First-principles data

- 2H-MoS2 [P63/mmc], F on S's site next to interstitial H, 2H polytype, at the measured lattice, charge -1, Cs symmetry: PBEsol mean separation of the defect's hydrogen atom from 2 neighbouring molybdenum atoms 1.863 Å, fluorine–hydrogen bond distance in the defect center 1.845 Å